Simulation summary

compound & case & theory & remark & result \\
\hline
initially bare TiN(111), ending in Ti, then modified (N replaced by 3 Cl: 3.2 per nm²) & recoil ejection of Cl from the surface, outermost surface Cl, 3-fold coordinated to Ti, kicked straight out along the normal, lateral cell area 0.93 nm², 0 K & r²SCAN & not checked against measurements & frozen-atom removal energy (to take neutral Cl far away with every atom frozen) 4.69 eV \\
N substituting for O, with H added, near the a-Al2O3/a-InGaZn4O7 interface & at a depth of 6.4 Å in amorphous InGaZn4O7 from interface 1 & HISS & one site in one model; a metastable level in HSE06; includes a wider rearrangement of the stack; the same calculation in HSE06 missed its lab check & transition level above valence band of amorphous InGaZn4O7 (+5/+4) 2.30 eV; transition level above valence band of amorphous InGaZn4O7 (+4/+3) 1.26 eV \\
a-In–Ga–Zn–O with cation ratio In:Ga:Zn = 10:1:1 & 12 O atoms (those within 4 Å of the defect) at an O vacancy (charge +2; the missing O was bonded to 4 In; nearest metals In at 2.1 Å, In at 2.4 Å, In at 2.4 Å, In at 2.7 Å and In at 3.6 Å) & r²SCAN & not checked against measurements; a learned potential made the glass; without the cell's charged background, about 0.2 eV higher per unit of positive charge & mean initial-state O 1s binding-energy shift (relative to the same atoms without the defect) 0.24 eV \\
Sn at the coincidence interface of Rh(111) with Ta-terminated WC-type TaN(0001) & one solute atom per 1.00 nm², matched at 16:13 surface cells, rotated by 13.9°, TaN strained by 1.5% and 1.5% & RPBE & not checked against measurements; an idealized interface, with no sites tried inside the TaN & segregation energy from a substitutional site in bulk Rh (negative if bound) (most stable site) -0.28 eV \\